Simulation summary

Crystal	Method	Remark	Result
cubic BaMoO₃(100) grown on tetragonal SrO₂(001)	r2SCAN+rVV10	this method failed a lab check: work of separation	W_sep 3.31 J m⁻²
cubic SrSe(100) grown on tetragonal SrS₂(112), fit 2	r2SCAN+rVV10	-	W_sep 0.627 J m⁻²; shortest nearest-neighbour distance across the interface 2.89 Å; interface dipole (ID) -0.0727 eV
orthorhombic Sr₃As₄(110) grown on tetragonal Ba₂CaWO₆(001)	r2SCAN+rVV10	-	W_sep 0.954 J m⁻²; shortest nearest-neighbour distance across the interface 2.43 Å; interface dipole (ID) 0.858 eV
Sn(100)/Mo₂N(001)	r2SCAN+rVV10	-	W_sep 2.04 J m⁻²; work of adhesion (capped at twice the metal surface energy) 1.19 J m⁻²; Young's contact angle 0 degrees; equilibrium interfacial distance d0 2.46 Å
hexagonal TiB₂(10-12) grown on W(110) [Im-3m]	r2SCAN+rVV10	-	W_sep 4.55 J m⁻²; shortest nearest-neighbour distance across the interface 2.18 Å; contact potential difference Φ(film) − Φ(substrate) -1.48 eV
cubic Mo(110) grown on hexagonal Lu(0001), fit 2	r2SCAN+rVV10	-	W_sep 3.82 J m⁻²; shortest nearest-neighbour distance across the interface 2.77 Å; contact potential difference Φ(film) − Φ(substrate) 1.22 eV
cubic Ag(100) grown on tetragonal LaCuOSe(102)	r2SCAN+rVV10	this method failed a lab check: work of separation	W_sep 1.04 J m⁻²
Im-3m Li(100) on P6/mmm HfB2(11-20)	r2SCAN+rVV10	-	W_sep 2.86 J m⁻²; shortest nearest-neighbour distance across the interface 2.28 Å; contact potential difference Φ(film) − Φ(substrate) -1.48 eV